At the G0W0 from r²SCAN (with r²SCAN's spin-orbit coupling added) level, Cd2SiTe4 (space group I-4) shows a calculated minimum direct band gap (G0W0+SOC) of 1.85 eV and a lowest direct bandgap relative to the fundamental bandgap (one-shot GW with spin-orbit interaction) of 0.00 eV.
At the the study of a defect (r²SCAN, against HSE06's band edges) level, interstitial Zn in Bi2Si2O7 (space group C2/m) shows a ΔE_f of the defect at midgap under optimal growth conditions for its formation of 0.94 eV and a formation energy of the interstitial with the Fermi level at midgap, referenced to the pure element of -0.08 eV.
According to r2SCAN, ZrTa2B6 (space group P6/mmm) has a volumetric mass density of 10.11 g/cm^3, a cohesive energy (E_coh) of 7.34 eV per atom and a D(E_F) of 0.24 per eV per atom.
According to r2SCAN, SrY2Se4 (space group Pnma) has a magnetic moment per atom of 0.00 μ_B/atom.
At the r2SCAN level, the (01-15) face of Zr2Ti3Os (space group R-3m) shows an E_surf of 2.14 J m-2.
At the r²SCAN+rVV10 level, the (312) face of Li2SnSiS4 (space group I-42m) shows an E_surf of 0.51 J m-2.
According to optB86b-vdW, Mo2ReS6 (space group Cm) (no spin) has a volume of 17.6 Å³ per atom.
At the r2SCAN level, Sb in dilute solid solution in Co25Ni4 (space group I-43m) shows an enthalpy of solution of Sb of 0.40 eV, a dissolution energy of antimony at saturation of 0.82 eV and a change in crystal volume on incorporating a single antimony impurity of 8.0 Å³.
At the r²SCAN+rVV10 level, Ti2Ge (space group I4/mmm) shows a calculated band gap of 0.00 eV.
At the r2SCAN level, La5Sn2Bi2 (space group Cmce) shows a volumetric mass density of 7.23 g/cm^3, a decomposition energy (negative if stable) of 2 meV per atom, a cohesive energy (E_coh) of 4.48 eV per atom and a D(E_F) of 0.70 per eV per atom.
According to PBE0, Zr7W(P2O7)8 (space group P-1) has a calculated band gap of 2.75 eV.
At the r²SCAN+rVV10 level, Mg4AuIn2 (space group I4/mmm) shows a magnetic moment per atom of 0.00 μ_B/atom.